First-principles data

Within rVV10, TiNi₂B₂ [No. 139] is found to have a density of states within about 0.2 eV of the Fermi level of 0.597 states/eV per atom.

1T-MnSe₂ [No. 164] (+2.25% (0001) biaxial strain) was studied in vdW-DF-cx, where its density of states within about 0.2 eV of the Fermi level equals 0.357 states/eV per atom, its mean Fermi velocity equals 3.865 10⁵ m/s, its spin polarisation near the Fermi level equals 36.37 %, its largest spin moment on one atom equals 3.286 μB, its energy relative to the unstrained cell equals 5.436 meV/atom and its mean in-plane stress, positive in tension equals 2.112 GPa. Experimentally, unstrained MnSe2 (cubic, Pa-3) has an ordered moment of 5 μB (for Mn, 4.2 K).

Sc2ZnAg [Fm-3m] was studied in DFT-PBEsol, where its density of states within about 0.2 eV of the Fermi level equals 0.898 states/eV per atom, its mean Fermi velocity equals 3.694 10⁵ m/s, its Drude plasma energy (mean over directions) equals 4.756 eV and its resistivity times mean free path, ρλ (mean over directions) equals 10.08 10⁻¹⁶ Ω m².

Within r2SCAN+D3(BJ)-ATM, La2PSe [R-3m] is found to have a density of states within about 0.2 eV of the Fermi level of 0.386 states/eV per atom and a mean Fermi velocity of 6.161 10⁵ m/s.

La₂Cu₂Zn [No. 71] was studied in BEEF-vdW, where its density of states within about 0.2 eV of the Fermi level equals 0.872 states/eV per atom.

Hf₂WGa₃ [No. 166] (in the Hf₂WAl₃ lattice) was studied in r2SCAN+SOC, where its density of states within about 0.2 eV of the Fermi level equals 0.471 states/eV per atom.

Within DFT (LDA), MgZrPdZn [F-43m] is found to have a density of states within about 0.2 eV of the Fermi level of 0.519 states/eV per atom and a mean Fermi velocity of 3.845 10⁵ m/s.

Within DFT-PBEsol, Sc₄Au₃In [No. 166] (-1% (101̄0) biaxial strain) is found to have a density of states within about 0.2 eV of the Fermi level of 0.814 states/eV per atom, an energy relative to the unstrained cell of 1.961 meV/atom and a mean in-plane stress, positive in tension of -1.614 GPa.

Sr₂FeCuO₆ [No. 148] (in the Sr₂FeAuO₆ lattice) was studied in DFT (r2SCAN), where its density of states within about 0.2 eV of the Fermi level equals 0.396 states/eV per atom, its spin polarisation near the Fermi level equals -92.86 % and its largest spin moment on one atom equals 2.561 μB.

Within vdW-DF-C09, Al₅Si [No. 65] is found to have a density of states within about 0.2 eV of the Fermi level of 0.389 states/eV per atom.

Within DFT-PBEsol, NbRuSi [No. 187] (+1% (101̄0) biaxial strain) is found to have a density of states within about 0.2 eV of the Fermi level of 0.529 states/eV per atom, a mean Fermi velocity of 5.305 10⁵ m/s, an energy relative to the unstrained cell of 3.464 meV/atom and a mean in-plane stress, positive in tension of 3.737 GPa.

Ni2Cu2InSn [I4mm] was studied in DFT-PBEsol, where its density of states within about 0.2 eV of the Fermi level equals 0.481 states/eV per atom, its shear modulus (Hill average) equals 38.33 GPa, its Young's modulus (Hill average) equals 105.0 GPa, its elastic constant C11 equals 157.9 GPa, its elastic constant C12 equals 124.5 GPa and its elastic constant C13 equals 115.0 GPa.

Within MS2, LaPd₂Si [No. 166] is found to have a density of states within about 0.2 eV of the Fermi level of 0.509 states/eV per atom and a mean Fermi velocity of 5.806 10⁵ m/s.

Within r2SCAN+SOC, AgCu₂Al [No. 119] is found to have a density of states within about 0.2 eV of the Fermi level of 0.298 states/eV per atom and a mean Fermi velocity of 10.32 10⁵ m/s.

Within LDA (VWN), CuGaSn [No. 216] is found to have a density of states within about 0.2 eV of the Fermi level of 0.365 states/eV per atom and a mean Fermi velocity of 11.74 10⁵ m/s.

Au₂AgAl [No. 65] was studied in DFT (r2SCAN), where its density of states within about 0.2 eV of the Fermi level equals 0.250 states/eV per atom, its mean Fermi velocity equals 11.62 10⁵ m/s, its Drude plasma energy (mean over directions) equals 7.934 eV and its resistivity times mean free path, ρλ (mean over directions) equals 9.947 10⁻¹⁶ Ω m².

Within hybrid DFT (HSE06), Y3PdAg2 [P4/mmm] is found to have a density of states within about 0.2 eV of the Fermi level of 0.645 states/eV per atom, a shear modulus (Hill average) of 23.24 GPa, a Young's modulus (Hill average) of 62.98 GPa, an elastic constant C11 of 98.55 GPa, an elastic constant C12 of 64.66 GPa and an elastic constant C13 of 58.79 GPa.

ZrIn₂Ga [No. 139] was studied in DFT (r2SCAN), where its density of states within about 0.2 eV of the Fermi level equals 0.277 states/eV per atom and its mean Fermi velocity equals 7.927 10⁵ m/s.

Within sX-LDA, SrLiCu2 [R-3m] (remark: doubtful) is found to have a density of states within about 0.2 eV of the Fermi level of 0.310 states/eV per atom.

Within r2SCAN+SOC, BaInPdCd [No. 160] is found to have a density of states within about 0.2 eV of the Fermi level of 0.618 states/eV per atom and a mean Fermi velocity of 4.508 10⁵ m/s.

Within DFT-PBEsol, CaRu₂Ge₂ [No. 139] is found to have a density of states within about 0.2 eV of the Fermi level of 0.476 states/eV per atom, a Drude plasma energy (mean over directions) of 3.121 eV, a Drude plasma energy (in the basal plane) of 3.488 eV, a Drude plasma energy (along c) of 2.209 eV, a resistivity times mean free path, ρλ (mean over directions) of 19.20 10⁻¹⁶ Ω m² and a resistivity times mean free path, ρλ (in the basal plane) of 15.29 10⁻¹⁶ Ω m².

Within DFT (r2SCAN), Mn2Ge [P63/mmc] (+4.5% shear strain between [0001] and [11-20]) is found to have a density of states within about 0.2 eV of the Fermi level of 0.498 states/eV per atom, a spin polarisation near the Fermi level of -22.73 %, a largest spin moment on one atom of 3.458 μB, an energy relative to the unstrained cell of 4.720 meV/atom and a shear stress of 2.451 GPa.

PdSn₂ [No. 225] was studied in MS0, where its density of states within about 0.2 eV of the Fermi level equals 0.346 states/eV per atom and its mean Fermi velocity equals 10.01 10⁵ m/s.

CsCu4P3 [R-3m] was studied in HSE03, where its density of states within about 0.2 eV of the Fermi level equals 0.407 states/eV per atom.